Simulation summary

Task: estimate the DFT (r2SCAN) result for an O atom (bonded to 3 Ga; 2.81 Å from the defect) at an O vacancy (charge +2; the missing O was bonded to 3 Ga; nearest metals Ga at 1.9 Å, Ga at 2.2 Å, Ga at 2.3 Å, Ga at 3.0 Å and Ga at 3.5 Å) in amorphous Ga-Zn-O with Ga:Zn = 5:1 (remark: not checked against measurements; a learned potential made the glass; without the cell's charged background, about 0.2 eV higher per unit of positive charge; with the core hole its sign may differ).
Answer: O 1s binding energy shift without final-state effects, relative to the O average in the defect-free film -0.49 eV and ΔEB(O 1s, initial state) with respect to the same site in the defect-free cell 0.00 eV

Q: What does DFT (r2SCAN) give for an O atom (bonded to 4 In; 3.46 Å from the defect) at an O vacancy holding one H (charge -1; as H on metal; the missing O was bonded to 2 In and 2 Ga; nearest metals In at 1.8 Å, Ga at 2.0 Å, In at 2.1 Å, Ga at 2.5 Å and Ga at 3.7 Å) in amorphous In-Ga-O with In:Ga = 1:2 (remark: not checked against measurements; a learned potential made the glass; metals trap two of the electrons, and in HSE06 such forms are almost never as stable as charge +1; without the cell's charged background, about 0.2 eV higher per unit of positive charge; with the core hole its sign may differ)?
A: The O 1s binding energy shift without final-state effects, relative to the O average in the defect-free film is -0.30 eV and the ΔEB(O 1s, initial state) with respect to the same site in the defect-free cell is -0.23 eV.

Q: What does DFT (r2SCAN) give for an O atom (bonded to 1 Ga and 3 Zn; 3.86 Å from the defect) at an O vacancy holding one H (charge +1; as H on metal; the missing O was bonded to 2 Ga and 1 Zn; nearest metals Zn at 1.9 Å, Ga at 2.0 Å, Ga at 2.4 Å, Zn at 3.2 Å and Ga at 3.3 Å) in amorphous Ga-Zn-O with Ga:Zn = 1:2 (remark: not checked against measurements; a learned potential made the glass; without the cell's charged background, about 0.2 eV higher per unit of positive charge; with the core hole its sign may differ)?
A: The O 1s binding energy shift without final-state effects, relative to the O average in the defect-free film is -0.59 eV and the ΔEB(O 1s, initial state) with respect to the same site in the defect-free cell is 0.11 eV.

Q: What does DFT (r2SCAN) give for an O atom (bonded to 3 In and 1 Zn; 3.21 Å from the defect) at an O vacancy with one H 2.1 Å away (charge -1; as H on metal; the missing O was bonded to 3 In; the metals nearest to the vacant site are In at 1.7 Å, In at 1.8 Å, In at 2.2 Å, In at 3.6 Å and In at 3.9 Å) in amorphous In-Zn-O with In:Zn = 5:1 (remark: not checked against measurements; a learned potential made the glass; the structure isn't a minimum in HSE06; metals trap two of the electrons, and in HSE06 such forms are almost never as stable as charge +1; without the cell's charged background, about 0.2 eV higher per unit of positive charge; with the core hole its sign may differ)?
A: The O 1s binding energy shift without final-state effects, relative to the O average in the defect-free film is -0.05 eV and the ΔEB(O 1s, initial state) with respect to the same site in the defect-free cell is -0.31 eV.

Task: estimate the DFT (r2SCAN) result for an O atom (bonded to 3 Ga; 2.78 Å from the defect) at an O vacancy (charge 0; the missing O was bonded to 2 Ga and 1 Zn; nearest metals Zn at 1.3 Å, Ga at 1.5 Å, Ga at 2.9 Å, Ga at 3.2 Å and Ga at 3.3 Å) in amorphous In-Ga-Zn oxide (In:Ga:Zn = 1:4:1) (remark: not checked against measurements; a learned potential made the glass; with the core hole its sign may differ).
Answer: O 1s binding energy shift without final-state effects, relative to the O average in the defect-free film 0.32 eV and ΔEB(O 1s, initial state) with respect to the same site in the defect-free cell -0.26 eV

Q: What does DFT (r2SCAN) give for an O atom (bonded to 2 In and 1 Ga; 3.67 Å from the defect) at interstitial H (charge +1; as a hydroxyl; nearest metals In at 2.6 Å, Ga at 2.6 Å, In at 2.7 Å, In at 2.8 Å and In at 3.5 Å) in amorphous In-Ga-O with In:Ga = 2:1 (remark: not checked against measurements; a learned potential made the glass; without the cell's charged background, about 0.2 eV higher per unit of positive charge; with the core hole its sign may differ)?
A: The O 1s binding energy shift without final-state effects, relative to the O average in the defect-free film is -0.27 eV and the ΔEB(O 1s, initial state) with respect to the same site in the defect-free cell is -0.01 eV.

Q: What does DFT (r2SCAN) give for an O atom (bonded to 2 Ga and 1 Zn; to 1 Ga and 2 Zn without the defect; 1.81 Å from the defect) at an O vacancy with one H 2.8 Å away (charge -1; as H on metal; the missing O was bonded to 2 Ga and 1 Zn; the metals nearest to the vacant site are Ga at 1.5 Å, Zn at 1.9 Å, Ga at 2.1 Å, Zn at 3.3 Å and Ga at 3.4 Å) in amorphous Ga-Zn-O with Ga:Zn = 1:1 (remark: not checked against measurements; a learned potential made the glass; metals trap two of the electrons; without the cell's charged background, about 0.2 eV higher per unit of positive charge; with the core hole its sign may differ)?
A: The O 1s binding energy shift without final-state effects, relative to the O average in the defect-free film is -0.29 eV and the ΔEB(O 1s, initial state) with respect to the same site in the defect-free cell is 0.49 eV.

Task: estimate the DFT (r2SCAN) result for an O atom (bonded to 2 In, 1 Ga and 1 Zn; to 3 In, 1 Ga and 1 Zn without the defect; 3.92 Å from the defect) at interstitial H (charge -1; as a hydroxyl; nearest metals Ga at 2.3 Å, Ga at 2.5 Å, In at 2.6 Å, In at 3.1 Å and In at 3.2 Å) in amorphous In-Ga-Zn-O (In:Ga:Zn = 3:2:1) (remark: not checked against measurements; a learned potential made the glass; metals trap two of the electrons, and in HSE06 such forms are almost never as stable as charge +1; includes a lasting rearrangement of the glass; without the cell's charged background, about 0.2 eV higher per unit of positive charge; with the core hole its sign may differ).
Answer: O 1s binding energy shift without final-state effects, relative to the O average in the defect-free film 0.45 eV and ΔEB(O 1s, initial state) with respect to the same site in the defect-free cell -0.04 eV